When Hg2CuBS4 (space group I-4) (at T = 300 K) is calculated with DFT (r2SCAN), the a-axis κ_ph within one 100 nm crystallite is 0.72 W/(m K), the lattice contribution to the thermal conductivity along b within one grain of size 100 nm is 0.72 W/(m K) and the κ_L along c in a single 100 nm grain is 0.45 W/(m K).

We ran DFT (r2SCAN) on YbAlO3 (space group Pnma) (at 600 K) and found that its a-axis κ_ph within one 100 nm crystallite is 3.5 W/(m K), its lattice contribution to the thermal conductivity along b within one grain of size 100 nm is 4.1 W/(m K) and its κ_L along c in a single 100 nm grain is 3.8 W/(m K).

We ran DFT (r2SCAN) on In3ScS6 (space group R3) (at T = 600 K) and found that its a-axis κ_ph within one 100 nm crystallite is 1.1 W/(m K), its lattice contribution to the thermal conductivity along b within one grain of size 100 nm is 1.1 W/(m K) and its κ_L along c in a single 100 nm grain is 1.2 W/(m K).

We ran DFT (r2SCAN) on Be2ZnTe3 (space group Cc) (at T = 600 K) and found that its a-axis κ_ph within one 100 nm crystallite is 4.2 W/(m K), its lattice contribution to the thermal conductivity along b within one grain of size 100 nm is 3.7 W/(m K) and its κ_L along c in a single 100 nm grain is 4.3 W/(m K).

When SnMnSr (space group P4/nmm) (at T = 600 K) is calculated with DFT (r2SCAN), the a-axis κ_ph within one 100 nm crystallite is 1.8 W/(m K), the lattice contribution to the thermal conductivity along b within one grain of size 100 nm is 1.8 W/(m K) and the κ_L along c in a single 100 nm grain is 0.94 W/(m K).

When strontium gallium sulfide (SrGa2S4) (space group Fddd) (at T = 600 K) is calculated with DFT (r2SCAN), the a-axis κ_ph within one 100 nm crystallite is 1.4 W/(m K), the lattice contribution to the thermal conductivity along b within one grain of size 100 nm is 1.3 W/(m K) and the κ_L along c in a single 100 nm grain is 0.75 W/(m K).

When In4GeS3 (space group I4/mmm) (at 300 K) is calculated with DFT (r2SCAN) (remark: metallic, and in good metals electrons carry most of the heat; the lattice part leaves out scattering by electrons, so may be too high), the a-axis κ_ph within one 100 nm crystallite is 1.5 W/(m K), the lattice contribution to the thermal conductivity along b within one grain of size 100 nm is 1.5 W/(m K) and the κ_L along c in a single 100 nm grain is 1.1 W/(m K).

When Au3ScO6 (space group P-1) (at 300 K) is calculated with DFT (r2SCAN), the a-axis κ_ph within one 100 nm crystallite is 5.5 W/(m K), the lattice contribution to the thermal conductivity along b within one grain of size 100 nm is 7.8 W/(m K) and the κ_L along c in a single 100 nm grain is 6.6 W/(m K).

We ran DFT (r2SCAN) on AlGd3O6 (space group Cmc2_1) (at T = 300 K) and found that its a-axis κ_ph within one 100 nm crystallite is 2.9 W/(m K), its lattice contribution to the thermal conductivity along b within one grain of size 100 nm is 2.4 W/(m K) and its κ_L along c in a single 100 nm grain is 3.7 W/(m K).

We ran DFT (r2SCAN) on Mg3(BO3)F3 (space group P63/m) (at 300 K) and found that its a-axis κ_ph within one 100 nm crystallite is 5.8 W/(m K), its lattice contribution to the thermal conductivity along b within one grain of size 100 nm is 5.8 W/(m K) and its κ_L along c in a single 100 nm grain is 17 W/(m K).

We ran r²SCAN+U on FeMgSiO4 olivine (at T = 300 K) and found that its a-axis κ_ph within one 100 nm crystallite is 3.1 W/(m K), its lattice contribution to the thermal conductivity along b within one grain of size 100 nm is 5.3 W/(m K) and its κ_L along c in a single 100 nm grain is 5.4 W/(m K).

When RuCuF6 (space group P-1) (at T = 300 K) is calculated with DFT (r2SCAN), the a-axis κ_ph within one 100 nm crystallite is 4.7 W/(m K), the lattice contribution to the thermal conductivity along b within one grain of size 100 nm is 3.5 W/(m K) and the κ_L along c in a single 100 nm grain is 6.4 W/(m K).

We ran DFT (r2SCAN) on alpha′-aluminium hydride (at T = 300 K) and found that its a-axis κ_ph within one 100 nm crystallite is 20 W/(m K), its lattice contribution to the thermal conductivity along b within one grain of size 100 nm is 17 W/(m K) and its κ_L along c in a single 100 nm grain is 30 W/(m K).

When Ti2NiO5 (space group Cmcm) (at T = 300 K) is calculated with r²SCAN+U, the a-axis κ_ph within one 100 nm crystallite is 6.0 W/(m K), the lattice contribution to the thermal conductivity along b within one grain of size 100 nm is 4.8 W/(m K) and the κ_L along c in a single 100 nm grain is 4.8 W/(m K).

When CrGaCu2O4 (space group P-3m1) (at T = 600 K) is calculated with r²SCAN+U, the a-axis κ_ph within one 100 nm crystallite is 8.7 W/(m K), the lattice contribution to the thermal conductivity along b within one grain of size 100 nm is 8.7 W/(m K) and the κ_L along c in a single 100 nm grain is 11 W/(m K).

When RhCo5O8 (space group R-3m) (at T = 600 K) is calculated with r²SCAN+U, the a-axis κ_ph within one 100 nm crystallite is 13 W/(m K), the lattice contribution to the thermal conductivity along b within one grain of size 100 nm is 13 W/(m K) and the κ_L along c in a single 100 nm grain is 15 W/(m K).